DFT results

Crystal & Symmetry & System & Theory & Remark & Surface energy [J/m²] \\
\hline
Mo$_{8}$Ru(110) slab & I4/mmm, tetragonal & 13.2 Å thick & GGA-PBEsol & - & 3.2 \\
YPd$_{2}$ZnGa$_{2}$(11$\bar{2}$0) slab & P$\bar{3}$m1, trigonal & 8.5 Å thick & r²SCAN & - & 1.3 \\
TaMnPt2 & I4/mmm & (100) surface, 7.7 Å film & r²SCAN & doubtful: it includes the strain energy of another functional's geometry & 2.3 \\
La$_{5}$AgIn$_{4}$(110) slab & P4/mmm, tetragonal & 10.4 Å thick & GGA-PBEsol & - & 0.8 \\
Ca3Ag3As2Sb & P-62m & (10-10) surface, 18.7 Å film & r²SCAN & - & 1.0 \\
Nb$_{5}$Cu(110) slab & P4/mmm, tetragonal & 4.7 Å thick & GGA-PBEsol & - & 2.4 \\
Mg2Cd3S3Te2 & R3m & (11-20) surface, 6.4 Å film & SevenNet-l3i5 (machine-learned potential) & - & 0.3 \\
Hf$_{4}$InC$_{2}$Sb(11$\bar{2}$0) slab & P$\bar{6}$m2, hexagonal & 6.7 Å thick & PET-OMat-S (machine-learned potential) & - & 1.8 \\
PdGaAl & I4mm & (100) surface, 8.3 Å film & GGA-PBEsol & - & 1.2 \\
NbMnIrAl(110) slab & F$\bar{4}$3m, cubic & 8.6 Å thick & PET-OMat-S (machine-learned potential) & - & 2.1 \\
Ir$_{3}$Rh(111) slab & Pm$\bar{3}$m, cubic & 17.6 Å thick & r²SCAN & - & 2.5 \\
Sc$_{2}$RuGeSi(010) slab & C2/m, monoclinic & 4.0 Å thick & r²SCAN & - & 2.0 \\
Cu$_{5}$Zn$_{2}$Al(100) slab & I4/mmm, tetragonal & 3.7 Å thick & PET-MAD-S 1.6 (machine-learned potential) & - & 1.6 \\
Nb$_{5}$Al(010) slab & Cmmm, orthorhombic & 20.4 Å thick & r²SCAN & - & 2.5 \\
BaRu$_{2}$Ge$_{2}$(010) slab & Fddd, orthorhombic & 13.1 Å thick & PET-OMat-S (machine-learned potential) & - & 1.3 \\
chalcopyrite zinc tin nitride(110) slab & I$\bar{4}$2d, tetragonal & 5.0 Å thick & r²SCAN & - & 1.7 \\
TaNbCrFe(110) slab & P4mm, tetragonal & 8.6 Å thick & PET-OMat-S (machine-learned potential) & - & 2.5 \\
CrCo$_{5}$Al$_{4}$(110) slab & P4/mmm, tetragonal & 4.0 Å thick & PET-OMat-S (machine-learned potential) & - & 2.1 \\
Ta7Mo & R-3m & (11-20) surface, 9.2 Å film & HSE & doubtful: it includes the strain energy of another functional's geometry & 2.6 \\
Hf$_{2}$PdCu$_{2}$(100) slab & P4/mbm, tetragonal & 13.6 Å thick & r²SCAN & - & 2.0 \\
rutile vanadium dioxide(110) slab & - & 9.6 Å thick & r²SCAN & - & 0.6 \\
Ba2Pd6GaAl & R-3 & (11-20) surface, 6.6 Å film & GGA-PBEsol & - & 1.1 \\
Nb$_{5}$C$_{2}$(001) slab & C2/c, monoclinic & 13.6 Å thick & r²SCAN & - & 2.5 \\
MgZr$_{3}$(100) slab & Pmmn, orthorhombic & 10.3 Å thick & PET-OMAD-S (machine-learned potential) & - & 1.4 \\